Simulation summary

Within G0W0@ωB97X-D3(BJ)//ωB97X-D3(BJ), gaseous AlMe(NEt2) (name: (diethylamido)(methyl)aluminium) (remark: not checked against measurements) is found to have an ionization energy of occupied level 1, counted from the highest, degenerate levels grouped of 7.4 eV, an ionization energy of occupied level 2, counted from the highest, degenerate levels grouped of 8.4 eV, an ionization energy of occupied level 3, counted from the highest, degenerate levels grouped of 10.5 eV, an ionization energy of occupied level 4, counted from the highest, degenerate levels grouped of 10.8 eV, an ionization energy of occupied level 5, counted from the highest, degenerate levels grouped of 11.8 eV and an ionization energy of occupied level 6, counted from the highest, degenerate levels grouped of 12.1 eV.
Within G0W0@ωB97X-D3(BJ)//ωB97X-D3(BJ), gaseous TaO2 (name: tantalum dioxide) (remark: not checked against measurements) is found to have an ionization energy of occupied level 1, counted from the highest, degenerate levels grouped of 8.8 eV, an ionization energy of occupied level 2, counted from the highest, degenerate levels grouped of 10.6 eV, an ionization energy of occupied level 3, counted from the highest, degenerate levels grouped of 11.9 eV, an ionization energy of occupied level 4, counted from the highest, degenerate levels grouped of 11.9 eV, an ionization energy of occupied level 5, counted from the highest, degenerate levels grouped of 12.4 eV and an ionization energy of occupied level 6, counted from the highest, degenerate levels grouped of 12.8 eV.
Within G0W0@ωB97X-D3(BJ)//ωB97X-D3(BJ), gaseous GeH2(NCMe) (name: (acetonitrile)dihydridogermanium) is found to have an ionization energy of occupied level 1, counted from the highest, degenerate levels grouped of 7.7 eV, an ionization energy of occupied level 2, counted from the highest, degenerate levels grouped of 10.2 eV, an ionization energy of occupied level 3, counted from the highest, degenerate levels grouped of 13.8 eV, an ionization energy of occupied level 4, counted from the highest, degenerate levels grouped of 13.8 eV, an ionization energy of occupied level 5, counted from the highest, degenerate levels grouped of 17.1 eV and an ionization energy of occupied level 6, counted from the highest, degenerate levels grouped of 17.4 eV.
Within G0W0@ωB97X-D3(BJ)//ωB97X-D3(BJ), gaseous BFBr (name: bromofluoroboron) (remark: not checked against measurements) is found to have an ionization energy of occupied level 1, counted from the highest, degenerate levels grouped of 9.4 eV, an ionization energy of occupied level 2, counted from the highest, degenerate levels grouped of 11.8 eV, an ionization energy of occupied level 3, counted from the highest, degenerate levels grouped of 12.0 eV, an ionization energy of occupied level 4, counted from the highest, degenerate levels grouped of 12.0 eV, an ionization energy of occupied level 5, counted from the highest, degenerate levels grouped of 14.7 eV and an ionization energy of occupied level 6, counted from the highest, degenerate levels grouped of 15.4 eV.
Within G0W0@ωB97X-D3(BJ)//ωB97X-D3(BJ), gaseous HfCl3(dmp) (name: trichloro(3-dimethylaminopropyl)hafnium) (remark: not checked against measurements) is found to have an ionization energy of occupied level 1, counted from the highest, degenerate levels grouped of 9.4 eV, an ionization energy of occupied level 2, counted from the highest, degenerate levels grouped of 10.9 eV, an ionization energy of occupied level 3, counted from the highest, degenerate levels grouped of 11.2 eV, an ionization energy of occupied level 4, counted from the highest, degenerate levels grouped of 11.5 eV, an ionization energy of occupied level 5, counted from the highest, degenerate levels grouped of 11.8 eV and an ionization energy of occupied level 6, counted from the highest, degenerate levels grouped of 12.1 eV.
gaseous Zn(OH)2 (name: dihydroxozinc) was studied in G0W0@ωB97X-D3(BJ)//ωB97X-D3(BJ), where its ionization energy of occupied level 1, counted from the highest, degenerate levels grouped equals 11.3 eV.
gaseous InMeBr (name: bromo(methyl)indium) was studied in G0W0@ωB97X-D3(BJ)//ωB97X-D3(BJ) (remark: not checked against measurements), where its ionization energy of occupied level 1, counted from the highest, degenerate levels grouped equals 7.9 eV, its ionization energy of occupied level 2, counted from the highest, degenerate levels grouped equals 9.9 eV, its ionization energy of occupied level 3, counted from the highest, degenerate levels grouped equals 10.2 eV, its ionization energy of occupied level 4, counted from the highest, degenerate levels grouped equals 10.2 eV, its ionization energy of occupied level 5, counted from the highest, degenerate levels grouped equals 10.8 eV and its ionization energy of occupied level 6, counted from the highest, degenerate levels grouped equals 12.9 eV.
Within G0W0@ωB97X-D3(BJ)//ωB97X-D3(BJ), gaseous WMe6 (name: hexamethyltungsten) (remark: not checked against measurements) is found to have an ionization energy of occupied level 1, counted from the highest, degenerate levels grouped of 8.9 eV, an ionization energy of occupied level 2, counted from the highest, degenerate levels grouped of 9.6 eV, an ionization energy of occupied level 3, counted from the highest, degenerate levels grouped of 10.6 eV, an ionization energy of occupied level 4, counted from the highest, degenerate levels grouped of 12.1 eV, an ionization energy of occupied level 5, counted from the highest, degenerate levels grouped of 12.5 eV and an ionization energy of occupied level 6, counted from the highest, degenerate levels grouped of 13.7 eV.